Formula	System	Functional	Remark	Result
amorphous In-Zn-O with In:Zn = 1:3	O atom (bonded to 1 In and 3 Zn; 3.95 Å from the defect) at an O vacancy holding two H (charge +2; as one H on metal and a hydroxyl; the missing O was bonded to 3 In and 1 Zn; nearest metals Zn at 1.7 Å, In at 2.0 Å, In at 2.6 Å, In at 3.0 Å and In at 3.6 Å)	HSE06 on r²SCAN geometries	such values missed their lab check; a learned potential made the glass	¹⁷O NMR quadrupolar coupling parameter C_Q -0.70 MHz
Al(CH<sub>3</sub>)<sub>3</sub>(ads) → Al(CH<sub>3</sub>)<sub>2</sub>(ads) + CH<sub>3</sub>(ads) on RuAl(100) (Al termination, F precoverage 13.0 nm⁻²)	1.07 nm² cell	r²SCAN+rVV10//rev-vdW-DF2	the same calculation in rev-vdW-DF2 missed its lab check on clean surfaces' barriers; the surface itself rearranges; the layer rearranges into a higher form than its reference, and a lower one may exist; any barrier to entering the layer is left out; an earlier saddle may be higher	saddle-point energy with respect to the gaseous reactant -1.14 eV
CH<sub>3</sub>NH(ads) → CH<sub>3</sub>N(ads) + H(ads) on tetragonal MoSi<sub>2</sub>(110) (Mo/Si termination)	-	RPBE//rev-vdW-DF2	not checked against measurements	reaction energy relative to isolated adsorbed species, without coadsorbate interactions -0.27 eV
transition state of the gas-phase oxidative addition Ir(Me-amd)(CO)2 + CH3CH2I → Ir(Me-amd)(C2H5)I(CO)2	singlet path; Me-amd: N,N'-dimethylacetamidinate	ωB97X-D3(BJ)	-	r(C–I) for the bond being broken 2.53 Å; Mayer bond order (MBO) of the C–I bond being broken 0.66; d(Ir–C) of the forming bond 2.67 Å; Mayer bond order (MBO) of the Ir–C bond being formed 0.30; d(Ir–I) of the forming bond 2.76 Å; Mayer bond order (MBO) of the Ir–I bond being formed 0.47